Ni6GeSi (space group P4/mmm), (001) facet by RPBE => RPBE-calculated carbon adsorption energy ΔE_C* 0.75 eV, RPBE-calculated oxygen adsorption energy ΔE_O* -0.35 eV, difference in energy of adsorption (C minus O) at the GGA-RPBE level 1.10 eV
B20 RuSi, temperature: 300, doping: 20 by r2SCAN meta-GGA => Fermi surface complexity factor at 300 K for an electron concentration of 10²⁰ cm⁻³ 14.3, thermoelectric power factor (PF) anisotropy ratio, best/worst axis, with electron doping optimized for the best axis (T = 300 K) 1.0, Fermi surface complexity factor at 300 K for a hole concentration of 10²⁰ cm⁻³ 2.9, p-type PF_best/PF_worst at 300 K and the optimal doping for the best axis 1.0